DFT results

| crystal | system | method | remark | log10 of the forward rate constant in s⁻¹ (200 °C) | log10 of the forward rate constant in s⁻¹ (300 °C) | log10 of the forward rate constant in s⁻¹ (400 °C) |
|---|---|---|---|---|---|---|
| surface reaction RuO(C$_{6}$H$_{6}$)_ads → Ru(C$_{6}$H$_{6}$)_ads + O_ads on single-crystal Ru(10$\bar{1}$5) | - | harmonic transition-state theory on RPBE//rev-vdW-DF2 | a bond is so stretched that an adsorbate may be little more than its pieces; the barrier may be too low, as DFT didn't follow the whole path | 10.4 | 10.9 | 11.3 |
| Mo(N(CH$_{3}$)$_{2}$)4* → Mo(CH$_{3}$NCH$_{2}$)(N(CH$_{3}$)$_{2}$)3* + H* on Si-precovered Mo(110) (14.3 Si/nm²) | slab area 1.75 × 10⁻¹⁴ cm² per cell | harmonic transition-state theory on RPBE//rev-vdW-DF2 | includes a transfer of charge that depends on the cell, and is probably overstated | 4.2 | 5.6 | 6.4 |